Computed values

Within r2SCAN molecular dynamics, the recoil ejection of Co from the surface of clean (0001)-oriented cobalt surface (one recoil event of 6.708 eV, momentum normal to the surface and toward the vacuum, outermost Co held to the surface by 9 Co–Co bonds, 0.63 nm² cell at 0 K) is found to have a magnetic moment within the Co's atomic spheres (at 108.7 fs) of 2.50 μB, a magnetic moment within the Co's atomic spheres (at 140.84 fs) of 2.50 μB and a magnetic moment within the Co's atomic spheres (at 175.39 fs) of 2.48 μB.